Calculated properties

Crystal & Space group & System & Functional & Remark & Result & experimental value \\
\hline
monoclinic hafnium tetrabromide & P2/c, no. 13 & - & rev-vdW-DF2 & doubtful & electron effective mass 2.41 electron masses & - \\
trigonal HfSSe & P3m1, no. 156 & free-standing 2D crystal, 1-layer & HSE06@PBE & - & calculated band gap 1.5 eV & - \\
rhombohedral PtTe & R$\bar{3}$m, no. 166 & neutral interstitial O atom (O$_\text{i}$), 28-atom simulation cell, Pt-rich chemical potentials & SCAN & doubtful: it includes the strain energy of another functional's geometry & formation energy -0.4 eV & - \\
monoclinic SnGe$_2$N$_4$ & P2$_1$/m, no. 11 & Ga-for-Ge substitution (GaGe) (site 1 of 2), on 1 of 12 sublattice sites & PBEsol+D3(BJ) & doubtful: the moment doesn't fit the electron count, so bands are partly filled on this k-mesh & calculated widest gap near the Fermi level 1.161 eV; calculated gap between filled and empty levels 0.000 eV & - \\
orthorhombic MoW(010) surface & Cmmm, no. 65 & d$_{slab}$ = 11.1 Å & DFT-PBEsol & - & work function 4.7 eV & - \\
rhombohedral gallium telluride & R3m, no. 160 & free-standing 2D crystal, 2 ML & DFT (LDA) & - & cleavage energy 0.2 J/m² & - \\
tetragonal ZrHfC$_2$(110) surface & P4/mmm, no. 123 & d$_{slab}$ = 4.7 Å & PET-OMAD-S (machine-learned potential) & - & surface energy 1.8 J/m² & - \\
rutile TiO2 & P42/mnm & neutral Ti vacancy, 24-atom cell & DFT-r2SCAN & - & mean outward shift of the defect site's first shell of neighbours 0.204 Å; largest shift of a host atom 0.562 Å & - \\
trigonal Al$_3$LuN$_4$ & P3m1, no. 156 & - & DFT-PBEsol & - & lattice constant a 3.232 Å; lattice constant c 10.47 Å & - \\
Pb6S5Se & P2/m & - & DFT-PBEsol & doubtful: it includes the strain energy of another functional's geometry & formation energy -0.6 eV per atom & - \\
hexagonal zirconium nitride(10$\bar{1}$0) surface & P6$_3$/mmc, no. 194 & d$_{slab}$ = 11.0 Å & rVV10 & doubtful: it includes the strain energy of another functional's geometry & surface energy 2.3 J/m² & - \\
aluminum nitride & - & thin (11$\bar{2}$0)-oriented layer, ≈8 Å thick, Al → In substitution at the outermost Al sites & vdW-DF-cx & - & electron affinity 4.0 eV & - \\
monoclinic AlInO$_3$ & Cm, no. 8 & - & MACE-MPA-0 (machine-learned potential) & - & elastic Debye temperature 395.1 K & - \\
rhombohedral Ru$_2$N(11$\bar{2}$0) surface & R$\bar{3}$m, no. 166 & d$_{slab}$ = 6.9 Å & DFT-PBE & - & surface energy 1.1 J/m² & - \\
trigonal AlScN$_2$(11$\bar{2}$0) surface & P3m1, no. 156 & d$_{slab}$ = 8.3 Å & revPBE & - & electron affinity 1.6 eV & - \\
monoclinic Ga$_2$InAlP$_3$As & Pm, no. 6 & neutral missing Ga atom (VGa) (next to 4 P), 32 atoms per supercell, pure elements as reference & DFT-PBEsol & - & formation energy 4.1 eV & - \\
CaGa2As2 & R-3m & (11-20) surface, 4.0 Å film & MS2 & doubtful: it includes the strain energy of another functional's geometry & surface energy 0.7 J/m² & - \\
tetragonal PbYPS & P4/mmm, no. 123 & - & PET-OMAD-S (machine-learned potential) & - & lowest optical phonon at the zone centre (negative if imaginary) 51.12 cm⁻¹ & - \\
TiNb2CN2 & Imm2 & (010) surface, 8.7 Å film & DFT (LDA) & - & density of states within about 0.2 eV of the Fermi level 0.473 states/eV per atom & - \\
PdNiSn2 & Pmn21 & - & DFT-PBEsol & - & lattice constant a 3.859 Å; lattice constant b 6.033 Å; lattice constant c 6.080 Å; density 9.442 g/cm³; mean distance to the nearest neighbour 2.587 Å; shortest distance between two atoms 2.586 Å & - \\
trigonal ZnMgO$_2$(11$\bar{2}$0) surface & P3m1, no. 156 & d$_{slab}$ = 8.2 Å & DFT (LDA) & doubtful: it includes the strain energy of another functional's geometry & surface energy 1.5 J/m² & - \\
ScTaC2 & R-3m & (11-20) surface, 9.5 Å film & RPBE & - & work function 3.2 eV & - \\
CdMg5O6 & R3 & - & DFT-PBEsol & - & density 3.647 g/cm³; mean distance to the nearest neighbour 1.989 Å; lattice constant a 5.781 Å; lattice constant c 15.57 Å; mean distance from Mg to its 4 nearest neighbours 1.984 Å & - \\
bcc Fe & Im-3m & - & PET-OMat-S (machine-learned potential) & - & shear modulus (Hill average) 81.40 GPa; Young's modulus (Hill average) 199.9 GPa; elastic constant C11 203.6 GPa; elastic constant C12 81.94 GPa; elastic constant C44 98.91 GPa; Poisson's ratio (Hill average) 0.228 & shear modulus 84 GPa (α, bcc), Young's modulus 211.4 GPa (293 K, soft), C11 237 GPa (α, single crystal), C12 136 GPa (bcc, single crystal, 298 K), C44 112 GPa (bcc, extrapolated to 0 K), Poisson's ratio 0.28 (α, 293 K) \\
trigonal NbTaN & P31m, no. 157 & O-for-N substitution (ON) (site 1 of 2), on 1 of 9 sublattice sites & DFT-PBEsol & - & density of states within about 0.4 eV of the Fermi level 0.445 states/eV per atom & - \\
tetragonal TiZrSr$_2$O$_6$ & P4/mmm, no. 123 & - & DFT-PBE & doubtful: it includes the strain energy of another functional's geometry & formation energy -3.2 eV per atom & - \\
rhombohedral GeSb$_2$SeTe$_3$ & R3m, no. 160 & free-standing 2D crystal, 1-layer & vdW-DF-cx & - & calculated smallest direct gap 0.759 eV & - \\
orthorhombic WNb(010) surface & Cmmm, no. 65 & d$_{slab}$ = 11.4 Å & PET-MAD-S 1.6 (machine-learned potential) & - & surface energy 2.8 J/m² & - \\
Ni2AlO4 & I41/amd & - & DFT-PBE & not the ground state & largest spin moment on one atom 1.232 μB & - \\
monoclinic Ti$_5$Hf$_2$N$_7$ & C2/m, no. 12 & - & DFT-PBEsol & - & density of states within about 0.4 eV of the Fermi level 0.385 states/eV per atom & - \\
monoclinic TiHf$_4$S$_{10}$ & C2/m, no. 12 & free-standing 2D crystal, 1-layer & PET-OMAD-S+D3(BJ) (machine-learned potential) & - & formation energy -1.5 eV per atom & - \\
trigonal ZnCdMg$_2$Te$_4$ & P3m1, no. 156 & neutral missing Cd atom (VCd), 32 atoms per supercell & DFT-PBEsol & - & mean outward shift of the defect site's first shell of neighbours -0.266 Å; largest shift of a host atom 0.331 Å & - \\